Task: estimate the r2SCAN+rVV10 result for H5O2F in C2.
Answer: density 1.42 g/cm³, energy above competing phases 16 meV/atom and cohesive energy 3.52 eV/atom

Experiment gives Ga (Cmce) a cohesive energy of 2.81 eV per atom (0 K). Experiment gives Ga (orthorhombic, A11, Cmce) a density of 5.907 g/cm³.
Task: estimate the r2SCAN+rVV10 result for Ga in P-3m1.
Answer: density 6.59 g/cm³, cohesive energy 2.90 eV/atom and states at Fermi level 0.361 per eV per atom